crystal, functional, remark, result
tetragonal Ca4Sb2O (001)/cubic PbS (100), r2SCAN+rVV10, -, W_sep 0.619 J/m²; shortest nearest-neighbor distance across the interface 2.82 Å; interface dipole -0.0257 eV
R-3m YOF(0001) on Fm-3m GeTe(111), r2SCAN+rVV10, -, W_sep 0.209 J/m²; shortest nearest-neighbor distance across the interface 2.80 Å; interface dipole -0.0918 eV
WSe2 on ZrSe2, r2SCAN+rVV10 with HSE06 band edges, this method failed a lab check: barrier for holes, valence-band offset (ZrSe2 minus WSe2) -0.705 eV
CsCl-type TlCl (110)/β-TeO3 (01-12) junction, r2SCAN+rVV10 with HSE06 band edges, -, valence-band offset (TlCl minus TeO3) 3.04 eV; conduction-band offset (TlCl minus TeO3) 2.16 eV
monoclinic Nb2O5 (001)/monoclinic BiVO4 (110), r2SCAN+rVV10, -, W_sep 0.818 J/m²; shortest nearest-neighbor distance across the interface 2.03 Å; interface dipole 1.12 eV
L21 Co2FeGa (111) contact on cubic BN (110), r2SCAN+rVV10 with HSE06 band edges, this method failed a lab check: a barrier's change between two metals on one substrate, Schottky barrier height for electrons 2.97 eV; Schottky barrier height for holes 2.82 eV
"L10 NbIr (110)/α-W (110), coincidence cell 2", r2SCAN+rVV10, -, W_sep 5.83 J/m²; shortest nearest-neighbor distance across the interface 2.55 Å; CPD -0.366 eV
rhombohedral CaCN2 (01-12)/hexagonal Li3As (0001) junction, r2SCAN+rVV10 with HSE06 band edges, -, valence-band offset (CaCN2 minus Li3As) -2.25 eV; conduction-band offset (CaCN2 minus Li3As) 1.52 eV